Calculated properties

clean Mo(110), surface Mo atom (bonded to 10 Mo, and to 3 C of the adsorbate; 0.1 Å above the adsorbate-free surface's top heavy atom) beside reacted thiophene (rearranged), surface concentration Γ = 0.89 nm⁻² by r2SCAN ΔSCF on r2SCAN+rVV10 geometries (remark: its lab check passed, but had no case like this; other products may be lower) -> Fermi-referenced Mo 3d5/2 XPS binding energy calibrated to a single measured peak 227.79 eV, Mo 3d5/2 chemical shift referenced to the substrate's own Mo 3d5/2 line -0.11 eV, initial-state Mo 3d5/2 chemical shift referenced to the substrate signal -0.01 eV, relaxation contribution to the Mo 3d5/2 chemical shift with respect to the substrate peak -0.10 eV